Computed values

| Crystal | Space group | Theory | Shear elastic modulus [GPa] | Young's modulus [GPa] | Poisson's ratio ν | Density [g cm⁻³] | Inverse volume compressibility [GPa] | Universal anisotropy |
|---|---|---|---|---|---|---|---|---|
| W3Mo | Cmmm | DFT (r2SCAN) | 153 | 394 | 0.29 | 17 | 309 | 0.05 |
| Sc2PtAl3 | P63/mmc | DFT (r2SCAN) | 84.4 | 205 | 0.22 | 5.86 | 121 | 0.03 |
| KLi6TaO6 | R-3m | DFT (r2SCAN) | 54.5 | 139 | 0.27 | 4.27 | 103 | 1.3 |
| Y3Co2Sn4 | C2/m | DFT (r2SCAN) | 44.2 | 111 | 0.26 | 6.95 | 76.0 | 0.78 |
| Zr6GeSb2 | P-62m | DFT (r2SCAN) | 63.1 | 162 | 0.28 | 7.27 | 121 | 0.04 |
| PtGeSb | P21/c | DFT (r2SCAN) | 72.4 | 181 | 0.25 | 10.5 | 121 | 0.74 |
| YAlGe | Cmcm | DFT (r2SCAN) | 61.7 | 150 | 0.22 | 5.15 | 87.6 | 0.29 |
| HfNi3Ga2 | P63/mmc | DFT (r2SCAN) | 72.3 | 190 | 0.32 | 10.2 | 173 | 0.07 |